Calculated properties

MnCoBi2O6 (space group C2/c) / r2SCAN+U / volume 11.9 Å³/atom
AuCu3-type YIn3 (space group Pm-3m) / DFT-PBEsol / density 7.56 g/cm³ / energy above competing phases -92 meV/atom / states at Fermi level 0.50 per eV per atom
SnK2Se3 (space group P-1), neutral Se-site vacancy, Se-rich / r2SCAN+rVV10 / formation energy 1.28 eV
V5Ge3B (space group P63/mcm), (10-10) surface / DFT-r2SCAN (remark: on (10−10), nearest to V) / barrier to splitting gaseous H2 in r2SCAN 0.07 eV / transition-state energy for splitting H2 in r2SCAN 0.07 eV